{"formula": "Mg5CdO6", "sg": "C2/m", "case": "ε_biax = -0.75% in the (001) plane", "xc": "PET-MAD-S 1.6 (machine-learned potential)", "volume [Å³/atom]": 9.8}
{"formula": "ZrTa2NbN4", "sg": "Cmmm", "xc": "DFT (PBE)", "formation energy [eV/atom]": -1.12}